At the PBEsol on r²SCAN+rVV10 geometries level, a free-standing (001) film of 6 cation layers cut from polar orthorhombic (Pca21) ZrO2 (polar axis c, 1×2 cell, with 2 × (OH⁻ added on the positive face and H⁺ added on the negative face), doped with 1 Al for Zr and 1 F for O per 53 Å² cell, dopants in the outermost cation layer at the polarization's negative face) (remark: the same calculation in r2SCAN+rVV10 missed its lab check; includes a rearrangement of a face with the dopants in the middle) shows an Al segregation energy ΔE_seg (mid-film reference, negative when energetically preferred) of -1.059 eV per Al.
At the PBEsol on r²SCAN+rVV10 geometries level, an unsupported (0001) film of hexagonal (P-3m1) La₂O₃, 6 cation layers thick (2×2 surface cell of 53 Å² with 1 Al on La sites in the outermost cation layer, unterminated, Miller indices referred to a 3.9 × 3.9 × 6.1 Å cell) (remark: the same calculation in r2SCAN+rVV10 missed its lab check; includes a lasting rearrangement of the host) shows an Al segregation energy ΔE_seg (mid-film reference, negative when energetically preferred) of -0.530 eV per Al.